Simulation summary

Compound; Symmetry; System; Functional; Remark; Result
ZrSi; C2/c; -; DFT (LDA); -; density of states within about 0.4 eV of the Fermi energy 0.354 states/eV per atom
Al2Y8Zn; P-1; Y-site Lu (next to 2 Al, 10 Y and 1 Zn), 1 in 24; HSE12; -; density of states within about 0.4 eV of the Fermi energy 0.671 states/eV per atom
AgCo4Nb; F-43m; neutral Co on the Ag site, 24-atom cell; r2SCAN+rVV10; -; "density of states within about 0.4 eV of the Fermi energy 0.997 states/eV per atom; spin polarisation near the Fermi level -50.83 %; total spin magnetic moment of the cell 24.75 Bohr magnetons; maximum local spin moment 1.813 Bohr magnetons"
MnZnZr2; P4/mmm; -; BLYP; -; density of states within about 0.4 eV of the Fermi energy 0.903 states/eV per atom
Ca2Ni4P3Zn; C222; P-site Se (5-fold site), 1 in 9; optPBE-vdW; -; density of states within about 0.4 eV of the Fermi energy 0.512 states/eV per atom
AuBaIn2Si; I4mm; -; SOGGA; -; density of states within about 0.4 eV of the Fermi energy 0.372 states/eV per atom
Ag2AlPd3; C2/m; neutral Ag monovacancy (site 3 of 3), 36-atom cell; DFT-HSE06; -; density of states within about 0.4 eV of the Fermi energy 0.213 states/eV per atom
As2Sc6Se3Si; C2/m; neutral Se monovacancy (site 1 of 2), 36-atom cell; DFT-PBEsol; -; density of states within about 0.4 eV of the Fermi energy 0.362 states/eV per atom
Sn4Ge3; P1; -; r2SCAN+D3(BJ); -; density of states within about 0.4 eV of the Fermi energy 0.080 states/eV per atom
ordered Mo0.5W0.5Te2; Pmn21; -; OFR2; -; density of states within about 0.4 eV of the Fermi energy 0.287 states/eV per atom
LaMn7O12; Im-3; Mn-site Sn (4-fold site), 1 in 14; vdW-DF-C09; -; "density of states within about 0.4 eV of the Fermi energy 0.409 states/eV per atom; spin polarisation near the Fermi level -16.07 %; total spin magnetic moment of the cell 51.89 Bohr magnetons; maximum local spin moment 3.884 Bohr magnetons"
AuNi5Te8; I-4m2; neutral Te monovacancy (next to 4 Ni), 28-atom cell; TASK; -; density of states within about 0.4 eV of the Fermi energy 0.536 states/eV per atom
TiPtAl; P63/mmc; -; BEEF-vdW; -; density of states within about 0.4 eV of the Fermi energy 0.758 states/eV per atom
NbS; P3m1; Nb-site Pd, 1 in 18; GFN1-xTB (tight binding); doubtful: it relaxed to a cell whose proportions differ from the given one's by over 8%; density of states within about 0.4 eV of the Fermi energy 1.432 states/eV per atom
Al2Ti; Cmmm; -; MVS; -; density of states within about 0.4 eV of the Fermi energy 0.417 states/eV per atom
Mo2NbTi; P4/mmm; Mo-site Ag, 1 in 16; r2SCAN-L; -; density of states within about 0.4 eV of the Fermi energy 1.099 states/eV per atom
CrRh6Sn; P4/mmm; -; DFT-PBEsol; -; "density of states within about 0.4 eV of the Fermi energy 0.864 states/eV per atom; spin polarisation near the Fermi level 12.48 %; maximum local spin moment 0.955 Bohr magnetons"
Pt3Se7TaTe; -; neutral Te on the Pt site (next to 4 Se and 2 Te) in a sheet, 36-atom cell; DFT-HSE06; -; density of states within about 0.4 eV of the Fermi energy 0.201 states/eV per atom
infinite-layer CaCuO2; -; O-site F, 1 in 16; DFT-HSE06; -; density of states within about 0.4 eV of the Fermi energy 0.124 states/eV per atom
C2SeSnZr4; P-6m2; -; optB86b-vdW; doubtful; density of states within about 0.4 eV of the Fermi energy 0.301 states/eV per atom
Pd2Si2Yb; I4/mmm; neutral Si monovacancy, 25-atom cell; DFT-r2SCAN; -; density of states within about 0.4 eV of the Fermi energy 0.478 states/eV per atom
NZnZr2; P63/mmc; N-site B, 5.56% B; optPBE-vdW; -; density of states within about 0.4 eV of the Fermi energy 0.584 states/eV per atom
IrO5SrZn; C2/c; Zn-site Cd, 1 in 4; DFT-r2SCAN; -; "density of states within about 0.4 eV of the Fermi energy 0.211 states/eV per atom; spin polarisation near the Fermi level 35.94 %; total spin magnetic moment of the cell 11.89 Bohr magnetons; maximum local spin moment 1.268 Bohr magnetons"
Ca3Cd4; Immm; -; DFT-r2SCAN; -; "density of states within about 0.4 eV of the Fermi energy 0.612 states/eV per atom; isotropic shear modulus μ (Hill approximation) 16.23 GPa; Young's modulus (Voigt–Reuss–Hill average) 41.88 GPa; Poisson's ratio (Hill) 0.290; polycrystalline longitudinal elastic wave velocity v_l 3.374 km s⁻¹; aggregate shear-wave velocity V_S 1.835 km s⁻¹"